Calculated properties

Q: What does GGA-PBEsol give for a (101̄0)-oriented surface of Nb₄V₂C₃ in P31m, No. 157 (13.7 Å film)?
A: The specific surface energy is 3.27 J/m^2.

Q: What does HSE06 give for a (101̄0)-oriented surface of GaAl₂C in P6₃/mmc, No. 194 (13.2 Å film) (remark: doubtful: it includes the strain energy of another functional's geometry)?
A: The specific surface energy is 1.47 J/m^2.

Task: estimate the GGA-PBEsol result for a (112̄0)-oriented surface of Sc₂C in P3̄m1, No. 164 (6.6 Å film).
Answer: specific surface energy 1.66 J/m^2

Task: estimate the HISS result for a (100)-oriented surface of RhIr₂Te₆ in C2/m, No. 12 (10.0 Å film) (remark: doubtful: it includes the strain energy of another functional's geometry).
Answer: specific surface energy 0.72 J/m^2

Q: What does r²SCAN give for a (112̄0)-oriented surface of RaPbTeO₆ in P312, No. 149 (8.3 Å film)?
A: The specific surface energy is 0.95 J/m^2.

Task: estimate the LDA result for the (001) surface of W2Cr in Cmcm (4.3 Å film) (remark: doubtful: it includes the strain energy of another functional's geometry).
Answer: specific surface energy 3.37 J/m^2

Q: What does PET-OMat-S (machine-learned potential) give for a (101̄0)-oriented surface of La₃Rh₂In₃ in P6̄2m, No. 189 (13.2 Å film)?
A: The specific surface energy is 0.86 J/m^2.

Task: estimate the r2SCAN+SOC result for the (10-10) surface of Zr3Pt2PdZn3 in P-62m (18.6 Å film) (remark: doubtful: it includes the strain energy of another functional's geometry).
Answer: specific surface energy 2.11 J/m^2

Task: estimate the r²SCAN result for a (010)-oriented surface of CuInGa₃ in P2₁/m, No. 11 (3.9 Å film).
Answer: specific surface energy 0.68 J/m^2

Q: What does r2SCAN+SOC give for a (110)-oriented surface of MgZr₂Pt in P4mm, No. 99 (4.7 Å film) (remark: doubtful: it includes the strain energy of another functional's geometry)?
A: The specific surface energy is 1.46 J/m^2.

Task: estimate the GGA-PBEsol result for a (112̄0)-oriented surface of La₃Bi₂S in P3̄m1, No. 164 (6.7 Å film).
Answer: specific surface energy 0.95 J/m^2

Q: What does GGA-PBEsol give for a (101̄0)-oriented surface of Ta₂C in P3̄1m, No. 162 (17.1 Å film)?
A: The specific surface energy is 3.66 J/m^2.

Task: estimate the PET-OMat-S (machine-learned potential) result for the (001) surface of NiCuAl in Cmcm (3.8 Å film).
Answer: specific surface energy 1.79 J/m^2

Task: estimate the r²SCAN result for a (112̄0)-oriented surface of Nb₂AuC in R3m, No. 160 (6.2 Å film).
Answer: specific surface energy 2.20 J/m^2

Q: What does r2SCAN+SOC give for a (112̄0)-oriented surface of Nb₂WMoC₄ in P3m1, No. 156 (7.4 Å film) (remark: doubtful: it includes the strain energy of another functional's geometry)?
A: The specific surface energy is 3.05 J/m^2.

Task: estimate the r2SCAN+SOC result for a (112̄0)-oriented surface of ZrNbW₂N₄ in P6̄m2, No. 187 (7.3 Å film) (remark: doubtful: it includes the strain energy of another functional's geometry).
Answer: specific surface energy 2.08 J/m^2

Q: What does PET-OMat-S (machine-learned potential) give for the (110) surface of V4CrCo in P4/mmm (6.1 Å film)?
A: The specific surface energy is 2.68 J/m^2.

Task: estimate the LDA (VWN) result for the (010) surface of VCr in Cmmm (6.2 Å film) (remark: doubtful: it includes the strain energy of another functional's geometry).
Answer: specific surface energy 3.34 J/m^2

Q: What does OFR2 give for a (100)-oriented surface of Ti₄CO₅ in C2/m, No. 12 (18.3 Å film) (remark: doubtful: it includes the strain energy of another functional's geometry)?
A: The specific surface energy is 0.80 J/m^2.

Task: estimate the vdW-DF-cx result for a (101̄0)-oriented surface of La₃IrNi₂Zn₃ in P6̄2m, No. 189 (6.2 Å film) (remark: doubtful: it includes the strain energy of another functional's geometry).
Answer: specific surface energy 1.64 J/m^2

Q: What does r²SCAN give for a (110)-oriented surface of Sc₅Ru₄Rh in P4/mmm, No. 123 (9.0 Å film)?
A: The specific surface energy is 2.02 J/m^2.

Task: estimate the LDA result for a (112̄0)-oriented surface of Ga₃NPSb in P3m1, No. 156 (7.5 Å film) (remark: doubtful: it includes the strain energy of another functional's geometry).
Answer: specific surface energy 0.32 J/m^2

Task: estimate the LDA result for a (110)-oriented surface of GaAl₂P₃ in C222₁, No. 20 (5.2 Å film) (remark: doubtful: it includes the strain energy of another functional's geometry).
Answer: specific surface energy 1.16 J/m^2

Q: What does LDA give for the (100) surface of PdZn3 in I4/mmm (3.7 Å film) (remark: doubtful: it includes the strain energy of another functional's geometry)?
A: The specific surface energy is 1.58 J/m^2.